formula & symmetry & system & expt. & theory & result \\
\hline
AlMo3Nb3Pt & #146 & - & - & DFT-r2SCAN & N(E) within ~0.2 eV of EF 1.183 states/eV per atom \\
MoSSeTi & #156 & under uniaxial strain of -0.75% in the [11-20] direction & - & DFT-PBEsol & N(E) within ~0.2 eV of EF 0.689 states/eV per atom; mean carrier speed at the Fermi energy 3.812 10⁵ m/s; strain energy 0.524 meV atom⁻¹; uniaxial stress (tension positive) -1.373 GPa \\
B2 AlPt & - & - & - & DFT (LDA) & N(E) within ~0.2 eV of EF 0.318 states/eV per atom; mean carrier speed at the Fermi energy 10.42 10⁵ m/s \\
MnS & Fm-3m & at 2 GPa & MnS (α, Fm-3m) at ambient pressure: ordered moment 5 μB (for Mn, low temperature, neutron diffraction) & DFT-PBEsol & N(E) within ~0.2 eV of EF 0.661 states/eV per atom; mean carrier speed at the Fermi energy 5.840 10⁵ m/s; electron spin polarization in an energy window around EF -24.77 %; largest local magnetic moment (spin contribution) 3.594 Bohr magnetons; ΔH relative to the NiAs structure type 120.9 meV atom⁻¹ \\
C4GeSn5 & #160 & - & - & DFT-PBEsol & N(E) within ~0.2 eV of EF 0.321 states/eV per atom \\
Ba2O6RuTi & #12 & - & - & revTPSS & N(E) within ~0.2 eV of EF 0.207 states/eV per atom; electron spin polarization in an energy window around EF -62.93 %; largest local magnetic moment (spin contribution) 1.405 Bohr magnetons \\
AlHf & #187 & - & - & MS2 & N(E) within ~0.2 eV of EF 1.069 states/eV per atom; mean carrier speed at the Fermi energy 3.770 10⁵ m/s \\
AgGa6Ir & #187 & at 4 GPa & - & DFT-PBEsol & N(E) within ~0.2 eV of EF 0.388 states/eV per atom \\
O4TiV & #119 & - & - & DFT-PBEsol & N(E) within ~0.2 eV of EF 0.517 states/eV per atom; electron spin polarization in an energy window around EF 89.01 %; largest local magnetic moment (spin contribution) 0.900 Bohr magnetons \\
NbC & Fm-3m & on the lattice of ZrC & - & DFT-r2SCAN & N(E) within ~0.2 eV of EF 0.427 states/eV per atom; mean carrier speed at the Fermi energy 7.299 10⁵ m/s \\
bismuth & #225 & - & - & DFT-PBE & N(E) within ~0.2 eV of EF 0.749 states/eV per atom; mean carrier speed at the Fermi energy 12.13 10⁵ m/s \\
C4Hf2MoTi & #12 & - & - & WC & N(E) within ~0.2 eV of EF 0.350 states/eV per atom \\
Ni3PdSi4 & Pm & -1.2% uniaxial strain along [010] & - & DFT-PBEsol & N(E) within ~0.2 eV of EF 0.295 states/eV per atom; strain energy 0.613 meV atom⁻¹; uniaxial stress (tension positive) -0.634 GPa \\
In4AlAsSb4 & R-3m & - & - & DFT-r2SCAN & N(E) within ~0.2 eV of EF 0.584 states/eV per atom \\
CuMg4P3 & P-6m2 & at 1 GPa & - & DFT-PBE & N(E) within ~0.2 eV of EF 0.318 states/eV per atom \\
HfNb3Si4 & #6 & - & - & DFT (LDA) & N(E) within ~0.2 eV of EF 0.500 states/eV per atom \\
CdNb & #51 & under biaxial strain of -0.5% in the (001) plane & - & DFT-PBEsol & N(E) within ~0.2 eV of EF 0.771 states/eV per atom; mean carrier speed at the Fermi energy 3.890 10⁵ m/s; strain energy 1.000 meV atom⁻¹; average in-plane stress (tensile positive) -1.334 GPa \\
I2MoP2W & #187 & - & - & PBE+D3(BJ) & N(E) within ~0.2 eV of EF 0.679 states/eV per atom \\
TiVGe4 & F222 & +3% uniaxial strain along [010], other dimensions held & - & DFT-PBEsol & N(E) within ~0.2 eV of EF 0.476 states/eV per atom; strain energy 9.661 meV atom⁻¹; uniaxial stress (tension positive) 6.706 GPa \\
BiO3Ru & #161 & - & - & DFT-r2SCAN & N(E) within ~0.2 eV of EF 0.606 states/eV per atom \\
NbW2 & #164 & - & - & DFT-r2SCAN & N(E) within ~0.2 eV of EF 0.411 states/eV per atom; mean carrier speed at the Fermi energy 8.277 10⁵ m/s \\
Al2Ce2GeSi & #44 & - & - & DFT-PBE & N(E) within ~0.2 eV of EF 2.240 states/eV per atom; electron spin polarization in an energy window around EF 79.00 %; largest local magnetic moment (spin contribution) 0.717 Bohr magnetons \\
B1 hafnium carbide & - & +2% axial strain along [001] at fixed cross-section & - & PBE+SOC & N(E) within ~0.2 eV of EF 0.135 states/eV per atom \\
delta-TiH2 & Fm-3m & - & - & DFT-PBEsol & N(E) within ~0.2 eV of EF 0.565 states/eV per atom; mean carrier speed at the Fermi energy 1.945 10⁵ m/s \\